Crystal & Theory & Result \\
\hline
HCO* on Ni(111) & rev-vdW-DF2 & d(C_ads–Ni_surf), shortest 1.95 Å; d(O_ads–Ni_surf), shortest 1.94 Å; intra-adsorbate C–H bond length 1.11 Å; intra-adsorbate C–O bond length 1.28 Å \\
cyclo[C(CH2CH3)CH2CH2CH2CH2] adsorbed on Ni-terminated δ-Ni2Si(100) (axes b < a < c) & rev-vdW-DF2 & d(C_ads–Ni_surf), shortest 2.01 Å; d(H_ads–Ni_surf), shortest 1.69 Å; longest intra-adsorbate C-C bond length 1.54 Å; intra-adsorbate C–H bond length 1.23 Å \\
cyclo[C(CCH2)CCHCHCH](ads) on NiAl(110), Al/Ni-terminated & rev-vdW-DF2 & d(C_ads–Ni_surf), shortest 2.05 Å; d(C_ads–Al_surf), shortest 1.97 Å; longest intra-adsorbate C-C bond length 1.47 Å \\